Simulation summary

Compound  Space group  System  Method  Remark  Result
monoclinic Sc6Cu2O  No. 14  Li substitutional on Cu, 1 in every 8 substituted  hybrid DFT (HSE06)  -  theoretical largest Eg near the Fermi energy 0.220 eV; theoretical energy separation between the highest filled and lowest empty states 0.220 eV
monoclinic Ta6Nb2CN3  No. 10  Mo substitutional on Nb, 1 in every 4 substituted  rev-vdW-DF2  -  mean density of states in a window of roughly ±0.4 eV centred on EF 0.410 states/eV per atom
tetragonal CaPt2AlSi  No. 129  (100) slab, 16.5 Å thick film  DFT (r2SCAN)  -  surface energy σ 1.17 J/m²
monoclinic ordered IrSbTe0.5S0.5  No. 4  -  DFT-PBEsol  doubtful  me* 0.66 m_0
rhombohedral Mo2V3Co  No. 166  -  AM05  -  mean density of states in a window of roughly ±0.4 eV centred on EF 1.306 states/eV per atom
SrTeO4  I41/a  neutral Sr vacancy, 24-atom cell, from the pure elements  hybrid DFT (HSE06)  doubtful: it includes the strain energy of another functional's geometry  formation enthalpy 12.35 eV
hexagonal HfNbCS  No. 187  -  DFT-PBEsol  -  B0 204 GPa
trigonal Zr6CN  No. 163  neutral N-site vacancy, 32-atom cell, chemical potentials of the pure elements  WC  doubtful: it includes the strain energy of another functional's geometry  formation enthalpy 4.66 eV
cubic Mn2CoAl  No. 216  Sb substitutional on Al, dopant: Sb, 25%  PBEsol+SOC  doubtful: the moment doesn't fit the electron count, so bands are partly filled on this k-mesh  total spin magnetic moment of the cell 28.65 Bohr magnetons; highest spin magnetic moment among all atomic sites 3.143 Bohr magnetons; max. abs. orbital moment on a single atom 0.064 Bohr magnetons
hexagonal UPdIn  No. 189  (10-10) slab, 6.2 Å thick film  r2SCAN+SOC  -  WF 3.15 eV
tetragonal Zr5Ru4Ni  No. 123  (110) slab, 4.5 Å thick film  hybrid DFT (HSE06)  doubtful: it includes the strain energy of another functional's geometry  surface energy σ 1.99 J/m²
tetragonal BaTi2Nb2O6  No. 123  neutral O-site vacancy (3-fold site), 33-atom cell, chemical potentials of the pure elements  r2SCAN+D3(BJ)  -  formation enthalpy 6.12 eV